DFT results

Formula  Symmetry  System  Theory  Remark  Result  observed
GaInTeO₆  P4₂nm  -  r2SCAN+rVV10  -  atomic volume 11.2 Å^3/atom  -
CaWO₄(001) deposited on triclinic HfZrO₄(001) [baddeleyite (001)]  -  -  r2SCAN+rVV10 with HSE06 band edges  -  VBM of CaWO₄ relative to HfZrO₄ -0.603 eV; CBM of CaWO₄ relative to HfZrO₄ -0.391 eV  -
CaSi/InAs(110) stack  -  -  r2SCAN with HSE06 band edges  this method failed a lab check: a barrier's change between two contacts on one III–V crystal; this method failed a lab check: a barrier's change between two nitrides or other such compounds on Si or Ge  n-type Schottky barrier height -0.614 eV; p-type Schottky barrier height 0.863 eV  -
2D heterostructure MoS₂/PtTeS  -  -  r2SCAN+rVV10 with HSE06 band edges  this method failed a lab check: barrier for holes  VBM of PtTeS relative to MoS₂ -0.208 eV  -
InPt₅Te₂  I4/mmm  partner: SrTiO3(001)  r2SCAN+rVV10 with HSE06's edges  -  n-type Schottky barrier height on SrTiO₃(001) (r2SCAN+rVV10 with HSE06 band edges) 0.86 eV; r2SCAN+rVV10 p-type SBH with SrTiO₃(001) using band edges from HSE06 2.50 eV  -
P63mc InN(11-20) on Pbam PbZrO3(001)  -  -  r2SCAN+rVV10 with HSE06 band edges  -  VBM of InN relative to PbZrO₃ 0.568 eV; CBM of InN relative to PbZrO₃ -2.28 eV  -
Hf₃ScN₄  Pm3̄m  -  DFT-r2SCAN  -  incompressibility 268 GPa  -
NiHfSi  Pnma  -  DFT-r2SCAN  -  mass density 10.18 g/cm³; energy relative to the most stable decomposition products -44 meV per atom; cohesive energy 6.14 eV/atom; electronic density of states at the Fermi level N(E_F) 0.12 per eV per atom  -
WC  R3m  -  DFT-r2SCAN  -  ΔE_f -0.07 eV/atom  WC (hexagonal, P-6m2): formation enthalpy -38.1 kJ/mol, or -0.197 eV/atom (298 K, error above 10%)
ZnTe(110) deposited on SiO₂(100) [P4₁2₁2]  -  -  r2SCAN+rVV10 with HSE06 band edges  -  VBM of ZnTe relative to SiO₂ 3.06 eV; CBM of ZnTe relative to SiO₂ -2.46 eV  -
In(110) deposited on BeS(110)  -  -  r2SCAN+rVV10 with HSE06 band edges  this method failed a lab check: a barrier's change between two metals on one substrate  n-type Schottky barrier height 1.60 eV; p-type Schottky barrier height 2.48 eV  -
ThN(100)/Ni₃B(011) stack  -  -  r2SCAN+rVV10  -  W_sep 3.51 J m⁻²; shortest interatomic distance across the interface 1.87 angstrom; contact potential across the interface -2.45 eV  -
Y₂BiO₂(001)/SnO₂(100) stack  -  -  r2SCAN+rVV10  this method failed a lab check: work of separation  W_sep 3.09 J m⁻²  -
Cr(110) on AlF3(11−20) (rhombohedral trifluoride structure)  -  -  r2SCAN+rVV10 with HSE06 band edges  -  n-type Schottky barrier height 3.33 eV  -
AlZnV₄  P4/mmm  -  DFT-r2SCAN  -  mass density 5.86 g/cm³; energy relative to the most stable decomposition products 123 meV per atom; cohesive energy 4.04 eV/atom; electronic density of states at the Fermi level N(E_F) 0.54 per eV per atom  -
β-W(100)/InF₃(101̄4) stack  -  -  r2SCAN+rVV10  -  shortest interatomic distance across the interface 1.94 angstrom; potential step due to the interface dipole -1.81 eV  -